ScInAl2N4 (space group C2/m), Cd substituting for Al, 1 in 8
functional: r2SCAN
total spin moment per cell: 1 μ_B
largest local spin magnetic moment μ_spin: 0.138 μ_B